LaCrO3 in Pnma; hybrid DFT (HSE06); calculated band gap: 4.41 eV [measured: band gap = 3.21 eV (powder)]
Fe4GaAl3 in I4/mmm; DFT (r2SCAN); calculated band gap: 0.00 eV